Relaxed structures from a DFT study of a free-standing 0.57 nm diameter [111] nanowire of OsAl (Pm-3m); 10 atoms per repeat

They can include metastable forms, forms that only their symmetry keeps from distorting, and reference structures, such as a clean host or a free molecule. Many lattices were held, and may come from another functional.

A wire (5 Al and 5 Os atoms), relaxed in PBEsol:
10
Lattice="5.192 0 0 0 16.2 0 0 -8.1 14.0296" pbc="T F F"
Al 0.211 4.033 5.63
Al 3.91 1.566 5.755
Os 2.84 3.848 6.261
Al 1.606 6.338 6.28
Os 4.156 6.027 6.378
Os 1.172 1.97 6.536
Os 4.496 2.991 7.872
Os 0.261 5.149 8.214
Al 1.937 3.043 8.64
Al 2.863 5.534 8.581

A wire (5 Al and 5 Os atoms), relaxed in PBEsol:
10
Lattice="5.192 0 0 0 16.2 0 0 -8.1 14.0296" pbc="T F F"
Al 5.19 4.05 5.659
Al 3.786 1.745 5.966
Al 1.404 6.356 5.96
Os 2.594 4.051 6.297
Os 1.2 2.002 6.431
Os 3.991 6.099 6.435
Os 4.731 2.988 8.066
Os 0.466 5.112 8.062
Al 2.124 2.81 8.636
Al 3.071 5.286 8.637

A wire (5 Al and 5 Os atoms), relaxed in r2SCAN:
10
Lattice="5.192 0 0 0 16.2 0 0 -8.1 14.0296" pbc="T F F"
Al 3.926 1.591 5.741
Al 0.209 4.031 5.664
Os 2.831 3.854 6.227
Al 1.607 6.297 6.27
Os 4.16 6.044 6.376
Os 1.165 1.954 6.55
Os 4.498 2.998 7.89
Os 0.249 5.153 8.231
Al 1.951 3.051 8.62
Al 2.856 5.526 8.579

A wire (5 Al and 5 Os atoms, net moment 0.9 μB), relaxed in r2SCAN:
10
Lattice="5.192 0 0 0 16.2 0 0 -8.1 14.0296" pbc="T F F"
Al 3.928 1.599 5.743
Al 0.203 4.026 5.655
Os 2.835 3.843 6.225
Al 1.612 6.304 6.273
Os 4.171 6.042 6.379
Os 1.168 1.952 6.541
Os 4.492 2.998 7.909
Os 0.244 5.154 8.23
Al 1.95 3.055 8.612
Al 2.848 5.527 8.58
